DFT results

A C atom (bonded to H and 2 C) of intact adsorbed hexafluoroacetylacetone (enol) on clean (0001)-oriented α-Al2O3 surface (θ = 0.73 nm⁻²) was studied in r2SCAN+rVV10 (remark: at best metastable, as a reacted form is lower; a bond of the surface opens), where its internuclear distance of the carbon-hydrogen bond equals 1.08 Å, its minimum C–C bond length equals 1.34 Å, its longest C–C bond length equals 1.50 Å and its height relative to the topmost heavy atom of the surface before adsorption equals 2.2 Å.
Within r2SCAN+rVV10, a C atom (bonded to 3 H and Si; one of 3 alike) of intact adsorbed SiMe3(OMe) on bare Ru(0001) (coverage 0.99 per nm²) is found to have an internuclear distance of the carbon-hydrogen bond of 1.09 Å, an internuclear distance of the carbon-silicon bond of 1.87 Å and a height relative to the topmost heavy atom of the surface before adsorption of 5.1 Å.
A C atom (in a molecule with no bond to the surface; bonded to H, 2 C and Ru; one of 5 alike) of intact adsorbed (2,4-dimethylpentadienyl)(ethylcyclopentadienyl)ruthenium on amorphous SiO2 with 4.1 OH per nm² (coverage 0.69 per nm²) was studied in r2SCAN+rVV10 (remark: one small patch, and a learned potential made the glass; the surface is metastable, as it has a lower form), where its internuclear distance of the carbon-hydrogen bond equals 1.08 Å, its minimum C–C bond length equals 1.42 Å, its longest C–C bond length equals 1.43 Å, its internuclear distance of the carbon-ruthenium bond equals 2.21 Å and its height relative to the topmost heavy atom of the surface before adsorption equals -0.5 Å.
A C atom (bonded to H and 2 C, and to Si of the surface) of intact adsorbed Pt(MeCp)Me3 on bare (010) surface of NiSi (space group Pnma, b < a and b < c) (θ = 0.89 nm⁻²) was studied in r2SCAN+rVV10 (remark: the thin slab distorts; the surface is metastable, as it has a lower form; partly dissociated, with a bond stretched by over 18%; at best metastable, as a reacted form is lower), where its internuclear distance of the carbon-hydrogen bond equals 1.10 Å, its minimum C–C bond length equals 1.46 Å, its longest C–C bond length equals 1.49 Å, its d(C–Si_surf) equals 1.97 Å and its height relative to the topmost heavy atom of the surface before adsorption equals 1.9 Å.
A C atom (in C2H6GaO; bonded to 3 H and C) of the adsorbed product of the step O-GaEt2* + H2O → O-GaEt(OH)* + C2H6 (earlier: GaEt3 binds at O-H and loses Et as C2H6) on InGaZnO4 (amorphous, 6.9 surface OH per nm²) (θ = 0.86 nm⁻²) was studied in r2SCAN+rVV10 (remark: one small patch, and a learned potential made the glass; the surface is metastable, as it has a lower form; the product may have lower forms), where its internuclear distance of the carbon-hydrogen bond equals 1.09 Å, its d_C-C equals 1.53 Å and its height relative to the topmost heavy atom of the surface before adsorption equals 2.8 Å.
A C atom (in C6H18N3Ti; bonded to 3 H and N; one of 6 alike) of the adsorbed product of the step O-H* + Ti(NMe2)4 → O-Ti(NMe2)3* + HNMe2 on hydroxylated anatase TiO2(001) surface (4.7 terminal OH/nm²) (θ = 0.78 nm⁻²) was studied in r2SCAN+rVV10 (remark: the real surface's full reconstruction is left out; the product may have lower forms), where its internuclear distance of the carbon-hydrogen bond equals 1.10 Å, its internuclear distance of the carbon-nitrogen bond equals 1.45 Å and its height relative to the topmost heavy atom of the surface before adsorption equals 2.5 Å.
A C atom (in CH3; bonded to 3 H, and to 3 Cu of the surface) of reacted ZnMe2 (split into CH3Zn (on Cu) and CH3 (on Cu)) on clean Cu(111) surface (θ = 1.14 nm⁻²) was studied in r2SCAN+rVV10 (remark: other products may be lower), where its internuclear distance of the carbon-hydrogen bond equals 1.10 Å, its shortest C–Cu bond length to the surface equals 2.19 Å, its largest C(adsorbate)–Cu(surface) bond distance equals 2.21 Å and its height relative to the topmost heavy atom of the surface before adsorption equals 1.7 Å.
Within r2SCAN+rVV10, a C atom (in CH3; bonded to 3 H, and to Si of the surface) of reacted InMe3 (split into C2H6ClIn (with Cl from the slab, with no bond to the surface) and CH3 (on Si)) on fully Cl-covered Si(111) (one terminal Cl per top Si) (θ = 0.87 nm⁻²) (remark: other products may be lower) is found to have an internuclear distance of the carbon-hydrogen bond of 1.09 Å, a d(C–Si_surf) of 1.88 Å and a height relative to the topmost heavy atom of the surface before adsorption of -0.1 Å.